{"compound": "In3AsSb2", "space_group": "I-4m2", "system": "+1.5% biaxial strain in the (100) plane", "method": "PBEsol", "volume per atom [Å³ per atom]": 33.1}
{"compound": "AgCo4Rh", "space_group": "P-6", "system": "+1.5% biaxial strain in the (10-10) plane", "method": "MACE-MPA-0 (machine-learned potential)", "volume per atom [Å³ per atom]": 13.1}